DFT results

Formula	Symmetry	System	Theory	Remark	Result
La₄Sb₃O₄	Amm2, #38	-	r2SCAN+rVV10	-	V/N 23.3 Å³ per atom
RhGeTe₄	P2/m, #10	-	r2SCAN+rVV10	-	bulk modulus B 61 GPa
MnGeN₂ (manganese germanium nitride)	Pna2₁, #33	Be interstitial	DFT-r2SCAN	with the framework broken	Be binding energy (one added atom) -1.97 eV
CuTaS₃	Pnma, #62	-	DFT-r2SCAN	-	mass density 5.68 g/cc; energy above the convex hull of competing phases -42 meV atom⁻¹; crystal binding energy relative to isolated atoms 5.06 eV/atom